Q: What does rSCAN give for half-Heusler HfPtGe (+1.2% [001] uniaxial strain)?
A: The calculated band gap is 1.20 eV.

Task: estimate the r²SCAN result for Lu2Pt2Al (space group Immm) (remark: without LO-TO splitting).
Answer: highest zone-center phonon 343 cm⁻¹

Task: estimate the r²SCAN result for CdGa2O4 (space group Imma).
Answer: volume 11.4 Å³ per atom

Q: What does LDA give for Hf2RuAu (space group Fm-3m)?
A: The lowest optical phonon at the zone centre (negative if imaginary) is 73.57 cm⁻¹.

Q: What does r2SCAN+D3(BJ) give for RuGa2 (space group P4/mmm)?
A: The density of states within about 0.4 eV of the Fermi level is 0.360 states/eV per atom.

Task: estimate the LDA result for MgAgInSn (space group P3m1) (on the lattice of MgPdInSn).
Answer: density of states within about 0.2 eV of the Fermi level 0.301 states/eV per atom and mean Fermi velocity 9.144 10⁵ m/s

Q: What does SCAN give for MgSc2Hf (space group P4/mmm)?
A: The formation energy is -0.03 eV per atom.

Q: What does optB86b-vdW give for PbNbP2O8 (space group C2/m) (remark: doubtful: a missing or small moment may come from starting with too little spin, or none)?
A: The density of states within about 0.4 eV of the Fermi level is 0.466 states/eV per atom.

Task: estimate the r²SCAN result for CuInSiSe4 (space group I-4).
Answer: volume 25.2 Å³ per atom

Q: What does PBEsol give for MgLaNS (space group R3m) (remark: doubtful: the cell is unstable against strain in DFT)?
A: The elastic constant C11 is 102.2 GPa, the elastic constant C12 is 112.0 GPa, the elastic constant C13 is 57.92 GPa, the elastic constant C33 is 141.4 GPa and the elastic constant C44 is 38.65 GPa.

Task: estimate the PBEsol+U result for MgZnSe2 (space group P-4m2) (+2.25% [100]/[001] shear strain).
Answer: energy relative to the unstrained cell 1.004 meV/atom and shear stress 0.588 GPa

Q: What does HSE06+D3 give for TeI3 (space group Cm) (remark: without LO-TO splitting)?
A: The highest zone-center phonon is 189 cm⁻¹.

Task: estimate the HSE06+D3(BJ) result for Ga2Al2Te5S (space group Cm).
Answer: bulk modulus 39 GPa

Q: What does LDA give for InP?
A: The calculated band gap is 0.36 eV.
Experimentally, it has a band gap of 1.35 eV (sphalerite, at Γ).

Q: What does BLYP give for Sr2PdAl2Ga (space group P-6m2)?
A: The calculated band gap is 0.00 eV.

Task: estimate the PBEsol result for H4NF (space group P-43m).
Answer: mean electronic relative permittivity 2.540, long-wavelength refractive index (mean over directions) 1.594 and birefringence (extraordinary less ordinary index) 0.000
Experimentally, H4NF (solid, P63mc) has a refractive index of 1.315 (at 589 nm).

Q: What does r²SCAN give for wolframite-type NiMoO4 (space group P2/c) (+1% biaxial strain parallel to (010)) (remark: not the ground state)?
A: The lowest optical phonon at the zone centre (negative if imaginary) is 102.4 cm⁻¹.

Task: estimate the TM result for YIrAl (space group P-62m).
Answer: volume 18.8 Å³ per atom

Q: What does RPA@r2SCAN give for TaNbRu (space group Fmm2)?
A: The energy of mixing from Ta2Ru and Nb2Ru in the I4/mmm structure is -1.808 meV/atom.

Q: What does PBEsol give for Cr5Cu (space group P2/m)?
A: The volume is 11.2 Å³ per atom.

Task: estimate the SevenNet-0 (machine-learned potential) result for LaY4Cd (space group P4/mmm).
Answer: formation energy -0.12 eV per atom

Q: What does PET-OMat-S (machine-learned potential) give for Na2AcYS4 (space group P2/m)?
A: The volume is 25.4 Å³ per atom.

Task: estimate the r2SCAN+SOC result for Na3Sr3AsSb2 (space group P-62m) (1.5 GPa).
Answer: volume 29.2 Å³ per atom

Task: estimate the HSE06 result for Mg6RhIn2 (space group P-62m) (remark: doubtful: it includes the strain energy of another functional's geometry).
Answer: formation energy -0.28 eV per atom